First-principles data

- Zr5Te6 (P-3m1), Pb substituting for Zr (site 4 of 4), 1 in 15: r2SCAN meta-GGA a-axis lattice constant 11.92 Å, unit-cell parameter c 7.177 Å, mean distance between the dopant and its 11 nearest neighbours 3.394 Å, relative variation of the volume per atom 2.077 %
- BaInO₃ (No. 221): r2SCAN meta-GGA a-axis lattice constant 4.218 Å
- Al6N2P3As (Cm), Pb substituting for Al (site 6 of 6), 1 in 18: r2SCAN meta-GGA a-axis lattice constant 13.80 Å, b-axis lattice constant 3.640 Å, unit-cell parameter c 8.532 Å, mean shortest interatomic distance from the doping site 2.397 Å, relative variation of the volume per atom 2.439 %
- α-copper indium selenide: r2SCAN meta-GGA a-axis lattice constant 5.803 Å, unit-cell parameter c 11.67 Å [measured: a = 5.782 Å (chalcopyrite)]
- Pb₂Sn₃HgS₆ (No. 1), aluminum dopant on a tin site (site 2 of 3), on 1 of 9 sublattice sites: GGA-PBEsol a-axis lattice constant 4.047 Å, b-axis lattice constant 8.234 Å, unit-cell parameter c 9.213 Å, mean distance between the dopant and its 6 nearest neighbours 2.720 Å, relative variation of the volume per atom 0.131 %
- Ta₄Mo₃Ir (No. 47), hafnium dopant on a tantalum site (next to 4 Ir and 4 Mo), 6.25% Hf doping: r2SCAN meta-GGA a-axis lattice constant 3.221 Å, b-axis lattice constant 4.531 Å, unit-cell parameter c 9.066 Å, mean distance between the dopant and its 8 nearest neighbours 2.788 Å, relative variation of the volume per atom 0.372 %
- YNi2Ga, (11-20) film, about 12 Å thick (on the ordered crystal's own axes): GGA-PBEsol a-axis lattice constant 5.043 Å, b-axis lattice constant 7.085 Å, mean nearest-neighbour (NN) spacing 2.464 Å, thickness t measured between outermost atomic centres 10.25 Å
- RbAg₃Se₂ (No. 164), chlorine dopant on a selenium site, on 1 of 12 sublattice sites: HSE06 hybrid DFT a-axis lattice constant 5.957 Å, unit-cell parameter c 6.591 Å, mean distance between the dopant and its 3 nearest neighbours 2.873 Å, relative variation of the volume per atom 0.436 %
- CaAlSiO₄F (No. 15), nickel dopant on an aluminum site, on 1 of 6 sublattice sites: r2SCAN meta-GGA a-axis lattice constant 6.456 Å, b-axis lattice constant 8.532 Å, unit-cell parameter c 6.960 Å, mean distance between the dopant and its 6 nearest neighbours 1.952 Å, relative variation of the volume per atom 0.926 %
- Ge₈SSe₃Te₄ (No. 6): r²SCAN+rVV10 a-axis lattice constant 8.401 Å, b-axis lattice constant 4.050 Å, unit-cell parameter c 11.76 Å
- SrMoF₆ (No. 148), oxygen dopant on a fluorine site, 4.17% O doping: GGA-PBEsol a-axis lattice constant 6.143 Å, unit-cell parameter c 15.04 Å, mean shortest interatomic distance from the doping site 1.698 Å, relative variation of the volume per atom -0.224 %
- Heusler MnFe₂Si, palladium dopant on a silicon site, on 1 of 8 sublattice sites: r2SCAN meta-GGA a-axis lattice constant 5.671 Å, mean distance between the dopant and its 8 nearest neighbours 2.532 Å, relative variation of the volume per atom 6.800 %